r²SCAN run on amorphous InGaZnO4 (a-InGaZnO4), O atom (bonded to 1 In and 2 Ga at 1.82 to 2.19 Å), defect-free, quenched sample 7 (remark: such values missed their lab check; a learned potential made the glass) finished: NQCC C_Q for ¹⁷O = 4.97 MHz, η (EFG) = 0.64
ωB97M-V/SMD//B3LYP-D4 with 12 explicit outer waters run on aqueous species Co(C6H5N3)(H2O)5²⁺, octahedral, quartet, ligand bound by 1 ring N, protonated at ring N; ligand, in any protonation state: benzotriazole finished: total intrinsic atomic orbital (IAO) charge on the outer waters = 0.54 e
r2SCAN+rVV10 run on gaseous dichloro(methyl)aluminium (AlMeCl2), C atom (bonded to 3 H and Al), isolated molecule finished: carbon–hydrogen bond length = 1.09 angstrom, carbon–aluminum bond length = 1.92 angstrom
r2SCAN+rVV10 run on a-SiO2 surface, OH coverage 4.1 nm⁻², reaction O-H* + AlCl3 → O-AlCl2* + HCl (first ligand exchange), 1.45 nm² cell (remark: this method missed its lab check on barriers; a lower path may exist; one patch of a glass that a learned potential made) finished: energy barrier measured from the adsorbed state = 0.70 eV, apparent activation energy (TS relative to the separated reactants) = -1.21 eV, reverse activation energy from the adsorbed products = 0.06 eV, effective energy barrier including the desorption step (largest climb from any state to any later state) = 0.96 eV
r2SCAN+rVV10 run on freestanding (111) membrane of 2 cation layers taken from the rhombohedral R3 polymorph of HfO2, indexed on a 5.1 × 5.1 × 5.1 Å cell, bare, faces named by its polarization as cut (remark: not checked against measurements; the film left that phase as it relaxed, and what it became depends on the search) finished: mean nearest-neighbor cation–anion distance in cation layer 1 from the polarization's positive face = 2.174 angstrom, mean nearest-neighbor cation–anion distance in cation layer 2 from the polarization's positive face = 2.174 angstrom
r2SCAN+rVV10 run on unsupported w-ZnO(11-20) film (P6_3mc, 10 cation layers), at +2% biaxial strain, bare (remark: not checked against measurements) finished: ECoN in cation layer 1 from the surface (mean of both sides) = 3.0, ECoN in cation layer 2 from the surface (mean of both sides) = 4.0, ECoN in cation layer 3 from the surface (mean of both sides) = 4.0, ECoN in cation layer 4 from the surface (mean of both sides) = 4.0, ECoN in cation layer 5 from the surface (mean of both sides) = 4.0
HSE06 (partly with r2SCAN force constants) + T-matrix and Boltzmann transport run on 3C-SiC (F-43m), F on C's site, charge +3, no free-carrier scattering (remark: the same calculation in r2SCAN missed its lab check on dopants that give free carriers; the defect's scattering is probably a little low; rough, as a distortion around the defect is nearly unstable) finished: critical defect density n_c for a 10% loss of lattice thermal conductivity (LTC) at 300 K = 3.2e+18 cm^-3, critical defect density n_c for a 50% loss of lattice thermal conductivity (LTC) at 300 K = 6.2e+19 cm^-3
LAK on r2SCAN geometries run on Si3Ge (P-4m2) with B on 3.12% of the Ge sites (3.8×10²⁰ cm⁻³), ordered alloy, periodic array of neutral dopants, at the undoped r2SCAN lattice, no spin-orbit coupling (remark: not checked against measurements) finished: free holes per dopant = 1